| Crystal | System | Theory | Remark | Initial-state adsorption energy E_ads (negative values indicate binding) [eV] | Reaction energy with the separated reactants as the zero of energy [eV] | ΔE (separated reactants → product, best site) [eV] |
|---|---|---|---|---|---|---|
| SH,H-co-terminated Ge(100)-(2×1), one SH and one H per dimer, with same-side placement of every SH in the row | etch step (*Ge)2(*GeH)Ge(SH) + HF(g) → (*Ge)(*GeH)GeF(SH) + *GeH (HF breaking the Ge-Ge back bond), site atom Ge initially bonded to S (2.26 Å) and three Ge (2.45, 2.46, 2.50 Å), 1.28 nm² supercell | ωB97M-V//r²SCAN+rVV10 | not checked against measurements | -0.47 | 0.44 | 0.20 |